According to r2SCAN+rVV10, C12H12MnN10O2 [P21/c] has an O NQCC (absolute value) of 7.25 MHz and an O NQR frequency ν_NQR (highest line) of 1.98 MHz.

At the r²SCAN level, tetragonal Rh2NiCaB [P4/mmm] shows a Ni NQCC (absolute value) of 2.61 MHz, a Ni NQR frequency ν_NQR (highest line) of 1.31 MHz, a main component Vzz of the EFG tensor at Rh of -5.76 ×10²¹ V/m², an asymmetry parameter of the electric field gradient at Rh of 0.62, a main component Vzz of the EFG tensor at B of 0.18 ×10²¹ V/m² and an asymmetry parameter of the electric field gradient at B of 0.00.

At the r²SCAN level, orthorhombic Al2ZnPd8 [Immm] shows an Al NQCC (absolute value) of 1.39 MHz and an Al NQR frequency ν_NQR (highest line) of 0.387 MHz.

At the r²SCAN level, CaCu2Al3 [Cmcm] shows a Cu NQCC (absolute value) of 11.8 MHz and a Cu NQR frequency ν_NQR (highest line) of 6.03 MHz.

According to r2SCAN+rVV10, tetragonal KRbGeI4 [I4mm] has a K NQCC (absolute value) of 0.977 MHz, a K NQR frequency ν_NQR (highest line) of 0.489 MHz, a main component Vzz of the EFG tensor at Ge of 1.37 ×10²¹ V/m², an asymmetry parameter of the electric field gradient at Ge of 0.00, a Ge NQCC (absolute value) of 6.51 MHz and a Ge NQR frequency ν_NQR (highest line) of 1.09 MHz.

According to r²SCAN, ZrZnSb2 [P4/mmm] has a Zn NQCC (absolute value) of 19.3 MHz, a Zn NQR frequency ν_NQR (highest line) of 5.78 MHz, a main component Vzz of the EFG tensor at Sb of 20.9 ×10²¹ V/m², an asymmetry parameter of the electric field gradient at Sb of 0.00, a Sb NQCC (absolute value) of 275 MHz and a Sb NQR frequency ν_NQR (highest line) of 82.4 MHz.

At the r2SCAN+rVV10 level, monoclinic Au2BaGeSe2S2 [C2] shows a S NQCC (absolute value) of 21.0 MHz and a S NQR frequency ν_NQR (highest line) of 11.8 MHz.

At the r²SCAN level, NiRuS4 [P21/c] shows a Ru NQCC (absolute value) of 42.7 MHz and a Ru NQR frequency ν_NQR (highest line) of 12.7 MHz.